Calculated properties

[optB88-vdW] gamma-TiAl [P4/mmm, No. 123], Na-for-Ti substitution (Na_Ti), 1 in every 16 substituted (remark: doubtful: it includes the strain energy of another functional's geometry): energy of substitution = 1.97 eV
[DFT-LDA] Ba4O3 [P-43m, No. 215], Cs-for-Ba substitution (Cs_Ba), 1 in every 16 substituted (remark: doubtful: it includes the strain energy of another functional's geometry): energy of substitution = 1.18 eV